First-principles data

compound; system; theory; remark; quadrupole coupling C_Q of ¹¹⁵In [MHz]; field-gradient asymmetry η
amorphous InGaZnO₄ quenched at 3 K/ps; "In atom (neighbours O at 2.00, 2.06 and 2.23 Å; H at 1.83 Å; nearest metal Zn at 3.24 Å; 1.83 Å from the defect) at an O vacancy holding one H (charge +1; as H on metal; the missing O was bonded to 2 In and 1 Zn; nearest metals Zn at 2.1 Å, In at 2.1 Å, In at 2.1 Å, Ga at 3.0 Å and Zn at 3.5 Å)"; LAK on r2SCAN geometries; "such values missed their lab check, which had only other elements; a learned potential made the glass"; -341; 0.74